1. Ag$_{3}$BrI$_{2}$ in Imm2: HSEsol calculated E$_{g}$ 2.21 eV